Simulation summary

amorphous In-Zn-O with In:Zn = 5:1, Zn atom (bonded to 4 O at 1.93 to 2.10 Å), pristine, quenched model 2 by r2SCAN (remark: such values missed their lab check; a learned potential made the glass; the sign means little, as η is near 1) -> quadrupole coupling C_Q of ⁶⁷Zn 10.1 MHz, field-gradient asymmetry η 0.96
wurtzite AlN with 16.7% Zn and 16.7% Ti on the cation sublattice, (0001) epitaxial film, +2% biaxial strain, alloy modeled by one Al32Zn8Ti8N48 SQS by r2SCAN+rVV10 -> effective coordination number of N 3.9, mean bond length of N 1.927 Å
OH-covered wurtzite CoO(0001) (5.7 bridging OH/nm²) as a model for the native oxide on Co, reaction [C6H5N]H* + MoCl5 → [C6H5N]MoCl4* + HCl at a full inhibitor layer of aniline (bound by aniline + OH* → C6H6N* + H2O; 3.6 per nm²), in-plane cell area 1.40 nm², pressure of the gas 10 Pa by transition-state theory on r2SCAN+rVV10 (remark: not checked against measurements; from a constrained structure, not a true saddle; its electronic state is in doubt; the adsorbed precursor is ionized, so this holds only at about one per cell; the separated products may be too high; with estimated vibrations) -> log10 of the net rate per site in s⁻¹, ignoring competing reactions (250 °C) -1.2, log10 of the net rate per site in s⁻¹, ignoring competing reactions (400 °C) 2.1, log10 of the net rate per site in s⁻¹, ignoring competing reactions (550 °C) 2.7
free pair of neutral magnesium and tungsten atoms, classical trajectories on the repulsive branch of the lowest potential curve found, at the stated c.m. energy by scalar-relativistic PBE0 (remark: not checked against measurements) -> momentum-transfer cross section (at 100 eV) 3.85 Å², momentum-transfer cross section (at 300 eV) 2.26 Å², momentum-transfer cross section (at 1000 eV) 1.15 Å², momentum-transfer cross section (at 3000 eV) 0.579 Å²
Al0.67Sc0.33N, layered hexagonal, buckling suppressed by constraint, B dopant on 16.7% of cation sites, epitaxially strained to the (0001) plane of the wurtzite phase at +1% biaxial strain, single Al24Sc16B8N48 SQS by r2SCAN+rVV10 (remark: not checked against measurements) -> energy relative to the wurtzite film 179.3 meV per formula unit
amorphous SiO2 surface at a coverage of 4.1 OH per nm², C atom (in a molecule with no bond to the surface; bonded to H and 2 C; one of 5 alike) of intact adsorbed SiPh(OMe)3, coverage 0.69 × 10¹⁴ cm⁻² by HSE06 ΔSCF on r2SCAN+rVV10 geometries (remark: its lab check passed, but had no case like this; one small patch, and a learned potential made the glass; the surface is metastable, as it has a lower form) -> core-level C 1s binding energy (from the vacuum level of the adsorbate-free surface, calibrated to one measured line) 289.66 eV
clean CoSi2(111) with the surface stacking sequence Si/Co/Si, C atom (bonded to H and 2 C, and to Si and Co of the surface; one of 6 alike) of intact adsorbed benzene, coverage 0.91 × 10¹⁴ cm⁻² by r2SCAN+rVV10 -> bond length C-H 1.09 Å, shortest bond length C-C 1.47 Å, longest bond length C-C 1.54 Å, bond length C-Si (to the surface) 2.07 Å, bond length C-Co (to the surface) 2.14 Å, height above the adsorbate-free surface's top heavy atom 1.5 Å
subsurface O interstitial at the Si-terminated (112) surface of tetragonal WSi2, 4.8 O/nm² adlayer (4 per cell), weakest-bound atom placed in its most stable position 2.15 to 4.3 Å beneath the surface, all others adsorbed by RPBE on rescaled rev-vdW-DF2 geometries (remark: the same calculation in rev-vdW-DF2 missed its lab check on pure metals) -> energy relative to O on the surface 4.34 eV
Y5Si3C (P63/mcm), DFT-r2SCAN optimised crystal structure by r2SCAN + SOC + Boltzmann transport with a constant mean free path (remark: the same calculation in r2SCAN missed its lab check; so anisotropic that a polycrystal's value can lie far from the mean) -> apparent carrier density from the size of the mean Hall coefficient at 295 K 1.73 ×10²² cm⁻³, Hall mobility at 295 K per nm of mean free path 1.18 cm²/(V s)
Y-substituted rutile TiO2 (8-f.u. supercell, 2 Y_Ti, 1 oxygen vacancy), film orientation: (110), biaxial strain: 0%, configuration: lowest-energy found, space group: Imm2, axes: ideal rutile (a ≤ b), single domain, T: 0 K, strain fixed by PBEsol (remark: the same calculation in r2SCAN+rVV10 missed its lab check; for one orientation of the dopants; undoped rutile TiO2 comes out much too soft) -> permittivity between fields of ±1 MV/cm (normal to the film) 14.1, polarization induced by 1 MV/cm (normal to the film) 1.16 μC/cm², energy density stored at 1 MV/cm (normal to the film) 0.58 J/cm³
C (Fd-3m), point defect N(i), neutral charge state, 1 unpaired electron, defect concentration 1 × 10²⁰ cm⁻³ by HSE06 (partly with r2SCAN force constants) + T-matrix and Boltzmann transport (remark: the same calculation in r2SCAN missed its lab check; leaves out scattering by the defect's spin or reorientation; from a small supercell, whose images affect the defect strongly) -> mean phonon-defect scattering rate from the force-constant change alone (4 THz) 0.15 ns⁻¹, mean phonon-defect scattering rate from the force-constant change alone (6 THz) 0.87 ns⁻¹, mean phonon-defect scattering rate from the force-constant change alone (8 THz) 3.3 ns⁻¹, mean phonon-defect scattering rate from the force-constant change alone (12 THz) 32 ns⁻¹, mean phonon-defect scattering rate from the force-constant change alone (16 THz) 100 ns⁻¹, mean phonon-defect scattering rate from the force-constant change alone (24 THz) 80 ns⁻¹
amorphous multicomponent oxide with In, Ga and Zn cations in a mole ratio of 3:1:2, O atom (bonded to 1 Ga and 2 Zn; 3.28 Å from the defect) at an O vacancy (charge +2; the missing O was bonded to 1 In and 2 Zn; nearest metals Zn at 2.2 Å, In at 2.6 Å, Zn at 2.9 Å, Zn at 3.2 Å and In at 3.2 Å) by LAK on r2SCAN geometries (remark: such values missed their lab check; a learned potential made the glass) -> quadrupole coupling C_Q of ¹⁷O -4.68 MHz